According to r2SCAN on r2SCAN+rVV10 geometries, a polar o-phase (Pca21) HfO2 (010) film with 6 layers of metal ions and vacuum on both sides (polar axis ∥ c, surface O-to-Cl exchange (2 Cl per O) at a coverage of 1 exchanged O per 26 Å² on each face) (remark: not checked against measurements; the bare film is only metastable) has a surface reaction energy for HCl on the bare film, per O swapped for 2 Cl with H2O eliminated (negative if downhill) of -1.394 eV. At the LDA on r2SCAN+rVV10 geometries level, a free-standing (001) film of 6 cation layers cut from tetragonal (P42/nmc) ZrO2 (indexed on a 3.6 × 3.6 × 5.2 Å cell, with 1 × (O replaced by 2 Cl) on each face per 26 Å² cell) (remark: not checked against measurements; the bare film is only metastable; it may have no barrier to the lower form; only metastable) shows a surface reaction energy for HCl on the bare film, per O swapped for 2 Cl with H2O eliminated (negative if downhill) of -0.934 eV. At the r2SCAN on r2SCAN+rVV10 geometries level, a polar o-phase (Pca21) Hf0.5Zr0.5O2 (100) film with 6 layers of metal ions and vacuum on both sides (c-axis polarization, alternating hafnium and zirconium planes, NH3 uptake of 2 per 26 Å² per side) (remark: not checked against measurements; the bare film is only metastable) shows a total-energy change on adsorption per NH3 added to the pristine slab (negative if stabilizing) of -0.855 eV.